First-principles data

Crystal; System; Functional; Remark; Result
nitrided SiO2/Si(110); Si dangling bond (backed by three Si, a centre of the Pb family) near the interface, 1.0 angstroms inside the silicon from interface 2; r2SCAN; "one site in one model; one charge is only metastable; the same calculation in HSE06 failed its lab check"; trap energy ET − EV for the +1/0 transition, referenced to the Si valence band -0.12 eV
interstitial H atom near the interface of a Si3N4 layer on Si(001); Δz = 0.5 Å into Si from interface 1, 1 N bonded in the +1 state, 2 Si in the -1 state; TASK; "one site in one model; a metastable level in HSE06; the H stays a proton, with its electrons on the stack's own atoms; the same calculation in HSE06 missed its lab check"; trap energy ET − EV for the 0/-1 transition, referenced to the Si valence band 0.35 eV
Si dangling bond (backed by three Si) near the interface of HfO2/nitrided SiO2 on Si(001); 0.5 Å deep in Si, interface 4, bottom Si(001)/SiO2 interface; TASK; "one site in one model; the same calculation in HSE06 failed its lab check"; trap energy ET − EV for the 0/-1 transition, referenced to the Si valence band 0.79 eV
interstitial H atom near the interface of a Si4O5N2 layer on Si(001); on the a-Si4O5N2 side, 0.5 Å from interface 1, bonds to Si: 1 at charge +1, 1 at charge -1; HSE06; "one site in one model; includes a wider rearrangement of the stack; not converged with the cell's size; this method missed its lab check"; "trap energy ET − EV for the +1/-1 transition, referenced to the Si valence band 0.52 eV; EC − Et (+1/-1, Si) 0.60 eV; (+1/-1) charge transition level above the a-Si4O5N2 VBM 3.00 eV; depth of the (+1/-1) defect level below the conduction band edge of amorphous Si4O5N2 3.00 eV"